Calculations on 1T-HfS2 (P-3m1) (+0.5% biaxial strain in the (0001) plane) with DFT-LDA yield a volume per atom of 20.7 Å³ per atom.

With r²SCAN, we obtain for CoSn-type NiIn a volume per atom of 17.0 Å³ per atom.

Calculations on tetragonal KMg₄SbBi₂ (P4/mmm) (+0.8% uniaxial strain along [001]) with r²SCAN yield a lowest zone-center optical phonon frequency (negative if imaginary) of 42.55 cm^-1.

With r²SCAN-L, we obtain for tetragonal ZnYSn₂ (P4/mmm) a volume per atom of 23.3 Å³ per atom.

With mBEEF, we obtain for tetragonal BeCdO₂ (I4̄2d) a volume per atom of 10.6 Å³ per atom.

Calculations on tetragonal Sr₄GeSe₅ (I4) (on the lattice of Ca4GeSe5) with PET-OMAD-S (machine-learned potential) (remark: without LO-TO splitting) yield a highest optical phonon frequency at Γ of 211 cm^-1.

Calculations on MgCd4Se2Te3 (R3m) with AM05 yield a calculated direct gap E_g,dir of 0.411 eV.

Calculations on orthorhombic NaCaClBr₂ (Cmcm) with r²SCAN (remark: doubtful) yield an electron effective mass of 0.37 m₀.

Calculations on Sc5AlN6 (P-3m1) with r²SCAN yield a shear modulus (VRH average) of 159.8 GPa, a polycrystalline Young's modulus (Hill) of 385.7 GPa, a c11 of 441.0 GPa, a c12 of 120.8 GPa and a c13 of 94.11 GPa.

Calculations on Ag2CuSiTe4 (I-42m) (+2% uniaxial strain along [001]) with r²SCAN-L yield a calculated band gap E_g of 0.00 eV.

Calculations on rhombohedral PbSi₃Ge₄ (R3m) (-0.75% biaxial strain in the (0001) plane) with PET-MAD-S 1.6 (machine-learned potential) yield a lowest zone-center optical phonon frequency (negative if imaginary) of 36.20 cm^-1.

Calculations on hexagonal Zr₄C₂SbP (P6̄m2) with r²SCAN yield a D_calc of 6.650 g/cc, an avg. NN distance r_NN of 2.472 Å, a cell parameter a of 3.450 Å, a c of 13.12 Å and a mean bond length between the Zr site and its 3 nearest neighbours of 2.353 Å.